DFT results

When a neutral In-site vacancy in InAl₅Sb₆ [Pm, monoclinic] (48 atoms per supercell) is calculated with LDA (remark: doubtful), the net spin magnetization integrated over the cell is 0.000 Bohr magnetons and the largest local magnetic moment (spin contribution) is 0.000 Bohr magnetons.
When a Pt dopant on a Zn site in zinc blende ZnTe (1 out of 16) is calculated with TASK (remark: doubtful), the net spin magnetization integrated over the cell is 1.985 Bohr magnetons and the largest local magnetic moment (spin contribution) is 0.730 Bohr magnetons.
When a neutral Sn interstitial in K2CdSn [Cmcm] (32-atom cell) is calculated with LDA, the net spin magnetization integrated over the cell is 0.000 Bohr magnetons and the largest local magnetic moment (spin contribution) is 0.000 Bohr magnetons.
When a Cl dopant on an O site (4-fold site) in ZnVO₃ [Cmcm, orthorhombic] (1 out of 18) is calculated with AM05+U, the net spin magnetization integrated over the cell is 6.999 Bohr magnetons and the largest local magnetic moment (spin contribution) is 1.604 Bohr magnetons.